amorphous In-Zn oxide (In:Zn = 1:2), O atom (bonded to 1 In and 3 Zn at 1.89 to 2.28 Å), defect-free, quenched sample 4 / LAK on r2SCAN geometries (remark: such values missed their lab check; a learned potential made the glass) / ¹⁷O quadrupole coupling constant (C_Q): 2.26 MHz
amorphous In-Ga-Zn-O (In:Ga:Zn = 1:3:2), O atom (bonded to 2 Ga and 1 Zn; 2.78 Å from the defect) (the higher in coupling of 2 such) at interstitial H (charge +1; as a hydroxyl; nearest metals Ga at 2.3 Å, Ga at 2.4 Å, Zn at 2.5 Å, Zn at 2.9 Å and Ga at 3.1 Å) / DFT (r2SCAN) (remark: such values missed their lab check; a learned potential made the glass; includes a lasting rearrangement of the glass) / ¹⁷O quadrupole coupling constant (C_Q): 5.97 MHz / asymmetry parameter of the nuclear quadrupole interaction: 0.40
amorphous In-Ga-Zn-O (In:Ga:Zn = 3:1:1), O atom (bonded to 2 In and 2 Zn; 2.81 Å from the defect) at an O vacancy (charge 0; the missing O was bonded to 2 In and 2 Zn; nearest metals Zn at 1.4 Å, Zn at 1.5 Å, In at 2.4 Å, In at 2.6 Å and Zn at 3.6 Å) / HSE06 on r2SCAN geometries (remark: such values missed their lab check; a learned potential made the glass) / ¹⁷O quadrupole coupling constant (C_Q): -3.16 MHz
amorphous Ga$_{2}$O$_{3}$, O atom (bonded to 3 Ga; 3.90 Å from the defect) at an O vacancy (charge +2; the missing O was bonded to 4 Ga; nearest metals Ga at 2.1 Å, Ga at 2.1 Å, Ga at 2.3 Å, Ga at 2.4 Å and Ga at 3.1 Å) / LAK on r2SCAN geometries (remark: such values missed their lab check; a learned potential made the glass) / ¹⁷O quadrupole coupling constant (C_Q): 5.47 MHz